DFT results

compound & case & functional & remark & result \\
\hline
hydroxyl-covered (0001) face of alpha-Al$_{2}$O$_{3}$ bearing 15.3 bridged OH groups per square nanometre & Br atom (in Br5Ta; bonded to Ta; accepting 2 H bonds from O; one of 5 alike) of reacted TaBr5 (turned into Br5HOTa (with OH from the slab, with no bond to the surface)), θ = 0.73 nm⁻² & r2SCAN ΔSCF on r2SCAN+rVV10 geometries & not checked against measurements; other products may be lower & core-level Br 3d5/2 binding-energy shift relative to Br bonded to Ta in gaseous TaBr$_{5}$, a mean over 5 such atoms -2.90 eV; initial-state contribution to the Br 3d5/2 core-level shift relative to Br bonded to Ta in gaseous TaBr$_{5}$, a mean over 5 such atoms -2.16 eV; final-state (screening) contribution to the Br 3d5/2 binding-energy shift relative to Br bonded to Ta in gaseous TaBr$_{5}$, averaged over 5 such atoms -0.74 eV \\
amorphous In-Ga-Zn oxide (In:Ga:Zn = 1:2:1) & H atom (neighbours Ga at 1.65 Å (which has 3 O), In at 2.07 Å (5 O); nearest O at 2.84 and 2.84 Å) at interstitial H (charge -1; as H on metal; nearest metals Ga at 1.7 Å, In at 2.1 Å, Zn at 3.5 Å, Ga at 3.6 Å and Ga at 3.8 Å) & DFT-r2SCAN & such values missed their lab check, which had only other elements; a learned potential made the glass; usually not the lowest form at this charge; includes a lasting rearrangement of the glass & ²H quadrupole coupling constant C_Q 0.081 MHz; EFG asymmetry parameter η 0.02 \\
V_O in low-density a-InGaZnO$_{4}$ (5.24 g/cm³) & - & DD-PBE0 & a learned potential made the glass; not checked against measurements & SD of the (+2/0) CTL over sites 0.42 eV \\
CHCHCCH(O)CH$_{2}$CH$_{2}$CC adsorbed on the Ir(100) surface & - & rev-vdW-DF2 & this method missed its lab check & formation energy relative to CH$_{4}$(g), H$_{2}$O(g) and H$_{2}$(g) 6.05 eV \\
amorphous Ta$_{2}$O$_{5}$ with 4.7 OH groups/nm² & C atom (in C3H9Si; bonded to 3 H and Si; one of 3 alike) of reacted SiMe3Cl (split into C3H9Si (on O) and Cl (with no bond to the surface)), θ = 0.79 nm⁻² & r2SCAN ΔSCF on r2SCAN+rVV10 geometries & not checked against measurements; one small patch, and a learned potential made the glass; the surface is metastable, as it has a lower form; other products may be lower & ΔE$_{B}$(C 1s) relative to C bound to one Si and 3 H in gaseous (CH3)3SiCl -1.95 eV; initial-state component of the C 1s core-level shift (CLS) with respect to C bonded to 3 H and Si in the free SiMe3Cl molecule -0.93 eV; screening contribution to the C 1s binding-energy shift relative to C bonded to 3 H and Si in chlorotrimethylsilane vapour -1.02 eV \\
Y on Ta's site in amorphous TaC & mean over sites & RPBE on r2SCAN geometries & not checked against measurements; a learned potential made the glass; some hops end in hardly any well; sites were chosen for an easy hop of the host's atom & migration barrier into a neighboring Ta vacancy 0.48 eV \\
gas-phase dissociative electron attachment e⁻ + RuH(iPr-amd)(CO)2 → Ru(iPr-amd)(CO)2 + H⁻ & iPr-amd: N,N'-diisopropylacetamidinato & ωB97M-V//ωB97X-D3(BJ) & not checked against measurements & thermodynamic threshold (T = 0 K) 2.04 eV \\
4H-SiC(0001):H (1 H per top Si) & etch step (*C)3Si• + CCl4(g) → (*C)3SiCl + CCl3(g) (the dangling bond taking Cl from CCl4), cell area 0.98 nm² & rev-vdW-DF2//r2SCAN+rVV10 & not checked against measurements; on the hexagonally stacked one of this polytype's two terraces & net energy change from isolated reactants to isolated products -1.80 eV; reaction energy ΔE$_{r}$ (free reactants to adsorbed products, desorption excluded) -2.08 eV; energy required to desorb the volatile reaction product 0.27 eV \\
C at the Si site near the SiO$_{2}$/polar 4H-SiC interfaces, model no. 3 & 4H-SiC(000-1)/SiO$_{2}$, C face, interface 2, 6.4 Å inside the SiC, site coordination 4 C & DFT-HSE06 & one site in one model & total spin magnetization in charge state 0 0.00 μ_B; d(C–C), shortest bond of the C atom, q = 0 1.664 Å; IAO charge of the C atom, charge state 0 0.10 e \\
SiH3SiHSiH3 adsorbed on Co/Si-terminated CoSi(100) precovered with 0.6 iPr-dad per nm² & 1.56 nm² cell, iPr-dad: 1,4-diisopropyl-1,4-diazabutadiene & r2SCAN+rVV10//rev-vdW-DF2 & the same calculation in rev-vdW-DF2 missed its lab check on clean surfaces; the slab's lower magnetic state isn't used & formation energy relative to SiH$_{4}$(g) and H$_{2}$(g) -4.07 eV \\
slab of hexagonal wurtzite Ga$_{0.67}$Sc$_{0.33}$N(0001) in contact on both sides with the (0001) surface of short-circuited hafnium electrodes & hcp hafnium contacts strained to fit a film 8 cation layers thick, ordered alloy with the less common cation in zigzag chains, single polarization domain & PBEsol on r2SCAN+rVV10 geometries & the same calculation in r2SCAN+rVV10 missed its lab check; an interface reacted; rough, as the potential in the film isn't linear; includes any change in the interface's bonding & change in electron Schottky barrier height on polarization reversal (P away from minus toward the electrode) -0.37 eV \\
Cd-doped InSb (F-43m, 4.5×10²⁰ cm⁻³, 3.12% of In sites substituted) & periodic dopant array, charge state q = 0, cell fixed to the undoped r2SCAN+rVV10 lattice, no SOC & LAK on r2SCAN geometries & not checked against measurements & valence band maximum minus Fermi energy for the pristine crystal with an equal number of holes in the rigid-band picture 0.198 eV; N(E$_{F}$) of the undoped host with rigid bands at the same hole concentration 3.6e+21 per eV per cm³ \\